Calculated properties

tetragonal Hf₂Pd in I4/mmm, (1 1 0) facet, 11.5 Å thin film / GGA-PBEsol / nearest-neighbor distance averaged over all atoms: 2.773 Å / film thickness (nucleus to nucleus): 9.105 Å / closest atom–atom distance: 2.704 Å
monoclinic NbSnS₂Se₂ in P2/m / PBE+D3(BJ) (remark: doubtful: the cell's symmetry or starting geometry may have kept it from a lower structure) / nearest-neighbor distance averaged over all atoms: 2.535 Å
trigonal ordered W₀.₅Mo₀.₅N in P3m1, (11-20) facet, 7.2 Å thin film / DFT-LDA / nearest-neighbor distance averaged over all atoms: 1.961 Å / film thickness (nucleus to nucleus): 6.113 Å / closest atom–atom distance: 1.908 Å
monoclinic ZrPtSe₄ in P2/m, ultrathin sheet, 2-layer-thick film / PBE+D3(BJ) (remark: doubtful: the cells may differ in a second way, such as a distortion that only some of them made, so their differences needn't come from the stated change) / nearest-neighbor distance averaged over all atoms: 2.558 Å / vertical distance between the top and bottom atoms: 9.152 Å / average spacing between adjacent layers: 5.749 Å
monoclinic Co₆Pd in C2/m, (1 0 0) facet, 8.4 Å thin film / GGA-PBE / nearest-neighbor distance averaged over all atoms: 2.429 Å / film thickness (nucleus to nucleus): 7.649 Å / closest atom–atom distance: 2.362 Å
trigonal BAlN₂ in P3m1, (11-20) facet, 5.7 Å thin film / GGA-PBEsol / nearest-neighbor distance averaged over all atoms: 1.548 Å / film thickness (nucleus to nucleus): 4.666 Å / closest atom–atom distance: 1.448 Å
beta-molybdenum diboride, (11-20) facet, 9.0 Å thin film / GGA-PBEsol / nearest-neighbor distance averaged over all atoms: 1.898 Å / film thickness (nucleus to nucleus): 7.670 Å / closest atom–atom distance: 1.664 Å
orthorhombic ordered Hf₀.₅Zr₀.₅O₂ in Pmmn, (0 1 0) facet, 5.3 Å thin film / DFT-LDA / nearest-neighbor distance averaged over all atoms: 2.070 Å / film thickness (nucleus to nucleus): 3.628 Å / closest atom–atom distance: 2.016 Å
monoclinic Sn₂AsPCl₂ in Pm, ultrathin sheet, 1 layer thick / r2SCAN+D3(BJ) / nearest-neighbor distance averaged over all atoms: 2.403 Å / vertical distance between the top and bottom atoms: 3.531 Å / cell length a: 3.997 Å / cell parameter along the b axis: 6.916 Å
rock salt titanium(III) nitride, (0 0 1) facet, 12.7 Å thin film / GGA-PBE / nearest-neighbor distance averaged over all atoms: 2.077 Å / film thickness (nucleus to nucleus): 10.74 Å / closest atom–atom distance: 1.987 Å
rhombohedral ordered Cd₀.₄Hg₀.₂Zn₀.₄S in R3m, (11-20) facet, 6.1 Å thin film / GGA-PBE / nearest-neighbor distance averaged over all atoms: 2.408 Å / film thickness (nucleus to nucleus): 4.629 Å / closest atom–atom distance: 2.275 Å
rhombohedral Al₂O₃ (aluminum(III) oxide) in R-3, (11-20) facet, 9.6 Å thin film / GGA-PBEsol / nearest-neighbor distance averaged over all atoms: 1.824 Å / film thickness (nucleus to nucleus): 9.130 Å / closest atom–atom distance: 1.721 Å
D019 Ti3In in P63/mmc, (0001) surface, 9.5 Å film / GGA-PBEsol / nearest-neighbor distance averaged over all atoms: 2.782 Å / film thickness (nucleus to nucleus): 7.471 Å / closest atom–atom distance: 2.744 Å
hexagonal CaAgP in P-62m, (10-10) facet, 12.0 Å thin film / GGA-PBEsol / nearest-neighbor distance averaged over all atoms: 2.673 Å / film thickness (nucleus to nucleus): 10.90 Å / closest atom–atom distance: 2.545 Å
SnS2 in Fd-3m, (001) surface, 7.9 Å film / r2SCAN meta-GGA / nearest-neighbor distance averaged over all atoms: 2.516 Å / film thickness (nucleus to nucleus): 5.688 Å / closest atom–atom distance: 2.466 Å
monoclinic Ge₂Bi₃SbTe₈ in Pm, ultrathin sheet, 1 layer thick / rev-vdW-DF2 / nearest-neighbor distance averaged over all atoms: 3.011 Å / vertical distance between the top and bottom atoms: 11.05 Å / cell length a: 4.317 Å / cell parameter along the b axis: 7.488 Å
Ag, (0001) film, about 7 Å thick, with Cu for the outermost Ag / GGA-PBEsol / nearest-neighbor distance averaged over all atoms: 2.657 Å / vertical distance between the top and bottom atoms: 4.170 Å / nearest-neighbor distance between a substituted site and the rest of the film: 2.657 Å
monoclinic ordered In₀.₄Ga₀.₆As in C2, (1 0 0) facet, 4.6 Å thin film / GGA-PBEsol / nearest-neighbor distance averaged over all atoms: 2.581 Å / film thickness (nucleus to nucleus): 3.554 Å / closest atom–atom distance: 2.497 Å
rhombohedral ordered In₀.₅Ga₀.₅Se in R3m, ultrathin sheet, 3-layer-thick film / PBE+D3(BJ) / nearest-neighbor distance averaged over all atoms: 2.572 Å / vertical distance between the top and bottom atoms: 21.44 Å / average spacing between adjacent layers: 8.160 Å
rhombohedral AgAl in R-3m, (11-20) facet, 8.9 Å thin film / GGA-PBE / nearest-neighbor distance averaged over all atoms: 2.701 Å / film thickness (nucleus to nucleus): 7.249 Å / closest atom–atom distance: 2.678 Å
GaAl3Sb4 in R3m, (11-20) surface, 4.4 Å film / GGA-PBE / nearest-neighbor distance averaged over all atoms: 2.644 Å / film thickness (nucleus to nucleus): 2.790 Å / closest atom–atom distance: 2.642 Å
rhombohedral SnZnSe₂ in R3m, ultrathin sheet, 3-layer-thick film / PBE+D3(BJ) / nearest-neighbor distance averaged over all atoms: 2.563 Å / vertical distance between the top and bottom atoms: 20.53 Å / average spacing between adjacent layers: 7.830 Å
Bi2ScSbSe2Te4 in Pm, sheet, 2 layers / PBE+D3(BJ) / nearest-neighbor distance averaged over all atoms: 2.892 Å / vertical distance between the top and bottom atoms: 17.18 Å / average spacing between adjacent layers: 9.924 Å
Pt, (111) film, about 9 Å thick, with Ir for the outermost Pt / GGA-PBE / nearest-neighbor distance averaged over all atoms: 2.727 Å / vertical distance between the top and bottom atoms: 6.657 Å / nearest-neighbor distance between a substituted site and the rest of the film: 2.727 Å